Mg2Pt2TlHgSi2 in #156, SL with (m, n) = (2, 2) | GGA-PBE | density of states within about 0.4 eV of the Fermi energy: 0.348 states/eV per atom
HfNbCN in #160 | r2SCAN meta-GGA | density of states within about 0.4 eV of the Fermi energy: 0.318 states/eV per atom
ordered Nb3Al0.5Ga0.5 in #200, SL with (m, n) = (1, 1) | LAK | density of states within about 0.4 eV of the Fermi energy: 1.117 states/eV per atom
GaAlCO in P3m1 | GGA-PBEsol (remark: doubtful) | density of states within about 0.4 eV of the Fermi energy: 0.108 states/eV per atom